Computed values

Calculations on ditin trioxide (C2/m) (-1% biaxial strain in the (001) plane) with DFT-LDA yield a volume of 15 Å³/atom.